C6H8N2 [P21/c] / DFT (r2SCAN) / computed min. direct gap 3.006 eV
MgZnSe2 [P1] / DFT-PBEsol / relative energy vs. Pmc21 ordering 2.437 meV atom⁻¹